Calculated properties

| compound | space group | system | functional | remark | formation energy [eV/atom] |
|---|---|---|---|---|---|
| Ruddlesden-Popper Ba2SnO4 | I4/mmm | - | DFT (LDA) | doubtful: it includes the strain energy of another functional's geometry | -2.88 |
| Au₂CaSr₃O₄Cl₂ | Pm | - | DFT-HSE06 | - | -2.17 |
| Mg₆Hg₃SeS₅Te₃ | P31m | - | PET-OMat-S (machine-learned potential) | - | -0.86 |
| Ca2Mg3Zn | P63/mmc | - | MACE-MPA-0 (machine-learned potential) | - | -0.15 |
| Mg-In compound MgIn₈ | I4/mmm | - | DFT-HSE06 | - | -0.02 |
| HfTaSe (hafnium tantalum selenide) | P4/nmm | two-dimensional structure, 1L | PET-MAD-S 1.6 (machine-learned potential) | doubtful: it includes the strain energy of another functional's geometry | -0.84 |
| BaMg₂Ge₂ (barium magnesium germanide) | I4/mmm | - | DFT (LDA) | doubtful: it includes the strain energy of another functional's geometry | -0.57 |
| Sn₃Zn₃Ta₂ZrMg₃ | P1̄ | - | DFT-r2SCAN | - | -0.01 |
| Mo₃CoNi₂Si₃ (molybdenum cobalt nickel silicide) | Imm2 | - | r2SCAN+rVV10 | - | 0.05 |
| Cd₂Ag₄SiGeS₈ | Pm | - | PET-OMAD-S+D3(BJ) (machine-learned potential) | - | -0.45 |
| BaAgGaGe₂ (barium silver gallium germanide) | I4̄m2 | - | DFT (LDA) | - | -0.45 |
| InGaAlTe₄ (indium gallium aluminum telluride) | I4̄ | - | DFT-r2SCAN | doubtful: it relaxed to a cell whose proportions differ from the given one's by over 8% | -0.41 |
| V8Mo3 | C2/m | - | rMS-RPBEl | doubtful: it includes the strain energy of another functional's geometry | -0.09 |
| Ga₆Cd₃ZnLi₂Ba₃ | C2 | - | SOGGA11 | doubtful: it includes the strain energy of another functional's geometry | -0.34 |
| Al₃Cu₂CoZrHf₂ | Amm2 | - | WC | doubtful: it includes the strain energy of another functional's geometry | -0.48 |
| Hf₂TaMoSi₂ (hafnium tantalum molybdenum silicide) | Pmc2₁ | - | r2SCAN+D3(BJ)-ATM+SOC | doubtful: it includes the strain energy of another functional's geometry | -0.81 |
| La₆SbBi₅ | C2/m | - | DFT-r2SCAN | - | -1.35 |
| Nb-Ta-Mo compound Nb₂TaMo₆ | C2/m | - | PET-OMat-S (machine-learned potential) | - | -0.09 |
| PdPt₅B₄ (palladium platinum boride) | C2 | - | BLYP | doubtful: it includes the strain energy of another functional's geometry | -0.14 |
| Rb₂Cu₂HfTe₄ (rubidium copper hafnium telluride) | C2/m | - | DFT (LDA) | doubtful: it includes the strain energy of another functional's geometry | -0.69 |
| Zr-Ni-Zn-Al compound Zr₂Ni₄ZnAl | P3̄m1 | - | DFT-PBEsol | - | -0.54 |
| Cu-In-Sn compound CuInSn | F4̄3m | - | GAM | doubtful: it includes the strain energy of another functional's geometry | 0.15 |
| Fe-Ir-Ga compound FeIr₃Ga₂ | P4/mmm | - | DFT-r2SCAN | doubtful: it includes the strain energy of another functional's geometry | -0.37 |
| SnMgGe₂O₆ | R3 | - | MACE-MPA-0 (machine-learned potential) | doubtful: it includes the strain energy of another functional's geometry | -1.86 |
| CoS₂O₆F₂ | P3̄ | - | rVV10 | - | -1.42 |
| Sr₃ZnTa₂O₉ (strontium zinc tantalum oxide) | P3̄m1 | - | DFT-HSE06 | - | -2.94 |
| Ti5Ru6As | Immm | - | MACE-MPA-0 (machine-learned potential) | - | -0.70 |
| Ti₃S₄Te₂ | C2/m | - | optB88-vdW | - | -1.38 |
| Fe2PdAl2B2 | Cmmm | - | DFT-HSE06 | doubtful: it includes the strain energy of another functional's geometry | -0.40 |
| V₂NAs | P6₃/mmc | - | DFT-PBEsol | - | -0.89 |
| W-Pd compound WPd₂ | I4/mmm | - | DFT-HSE06 | doubtful: it includes the strain energy of another functional's geometry | -0.06 |
| SnGeO₃ | P2₁/c | - | r2SCAN+rVV10 | - | -1.62 |